DFT results

| Compound | Symmetry | Method | Reflectance (450 nm) [%] | Reflectance (550 nm) [%] | Reflectance (633 nm) [%] | Reflectance (650 nm) [%] |
|---|---|---|---|---|---|---|
| yttrium platinum boride (YPt₃B) | P2₁/m, no. 11 | DFT-r2SCAN | 49 | 51 | 54 | 55 |
| thallium silver iodide (TlAgI₃) | P2₁/m, no. 11 | r²SCAN+rVV10 | 15 | 10 | 24 | 25 |
| Y2Ni3AlGe4 | P-4m2 | DFT-r2SCAN | 45 | 48 | 48 | 48 |
| Mg-Fe-Rh compound Mg₄FeRh₅ | P4/mmm, no. 123 | DFT-r2SCAN | 55 | 54 | 56 | 57 |
| bismuth iridium oxide (Bi₂Ir₂O₇) | Fd3̄m, no. 227 | DFT-r2SCAN | 22 | 12 | 9 | 11 |
| Y3Pt2Sn4 | C2/m | DFT-r2SCAN | 45 | 45 | 47 | 47 |
| Rh-Zn-Ga compound Rh₃Zn₂Ga | P3̄m1, no. 164 | DFT-r2SCAN | 50 | 49 | 48 | 49 |
| U2AsN2 | P-3m1 | DFT-r2SCAN | 41 | 43 | 45 | 45 |
| Sc-Mg-Ir-Zn compound ScMgIrZn | F4̄3m, no. 216 | DFT-r2SCAN | 45 | 35 | 49 | 53 |
| tantalum nickel germanide (TaNi₁₅Ge₄) | P4/mmm, no. 123 | DFT-r2SCAN | 55 | 62 | 67 | 68 |
| Fe-Ni compound FeNi | C2/m, no. 12 | DFT-r2SCAN | 59 | 62 | 64 | 64 |
| La2AgAl4Ge3 | P-4m2 | DFT-r2SCAN | 54 | 57 | 63 | 64 |
| Y2Pd | I4/mmm | DFT-r2SCAN | 47 | 53 | 56 | 57 |
| vanadium molybdenum boride (VMoB₂) | Amm2, no. 38 | DFT-r2SCAN | 45 | 54 | 56 | 56 |
| Hf-Ru-Pt-Al compound HfRuPtAl | I4̄m2, no. 119 | DFT-r2SCAN | 44 | 47 | 52 | 53 |
| lithium nickel silicide (LiNi₂Si) | Fm3̄m, no. 225 | DFT-r2SCAN | 43 | 48 | 52 | 54 |
| ScZr4Pt5Sn5 | R3m | DFT-r2SCAN | 55 | 50 | 44 | 43 |
| Cu2AsSeS2 | Cmc21 | DFT-r2SCAN | 34 | 31 | 24 | 23 |
| zirconium vanadium platinum nitride (Zr₂VPtN) | P4/mmm, no. 123 | DFT-r2SCAN | 50 | 52 | 50 | 50 |
| Ca-Ag-Ga compound CaAg₂Ga₆ | Immm, no. 71 | DFT-r2SCAN | 60 | 62 | 62 | 62 |
| Ag-Al compound Ag₆Al | I4/mmm, no. 139 | DFT-r2SCAN | 70 | 72 | 74 | 81 |
| Sr-Ir-Al compound Sr₂Ir₂Al | Immm, no. 71 | DFT-r2SCAN | 41 | 46 | 50 | 50 |
| zirconium zinc nitride (Zr₃ZnN) | Cmcm, no. 63 | DFT-r2SCAN | 45 | 52 | 55 | 55 |
| lanthanum zirconium platinum germanide (La₂ZrPt₃Ge₄) | P4̄m2, no. 115 | DFT-r2SCAN | 46 | 49 | 53 | 54 |
| tantalum gallium germanide (Ta₅Ga₂Ge) | I4/mcm, no. 140 | DFT-r2SCAN | 45 | 48 | 50 | 51 |
| lutetium zirconium antimonide (LuZrSb) | I4/mmm, no. 139 | DFT-r2SCAN | 41 | 42 | 41 | 41 |
| HfPd5As | P4/mmm | DFT-r2SCAN | 53 | 58 | 58 | 58 |
| Y-Ag-Ga compound Y₄AgGa₃ | P4/mmm, no. 123 | DFT-r2SCAN | 54 | 55 | 60 | 60 |
| Sc2RhZn | Fm-3m | DFT-r2SCAN | 37 | 30 | 38 | 40 |
| InGa | P21/m | DFT-r2SCAN | 85 | 84 | 84 | 84 |
| Ca-Mg-Ag compound CaMg₃Ag₂ | P6₃/mmc, no. 194 | DFT-r2SCAN | 78 | 74 | 76 | 76 |
| Sc-Co-Zn compound Sc₄Co₃Zn | P4/mmm, no. 123 | DFT-r2SCAN | 46 | 43 | 42 | 43 |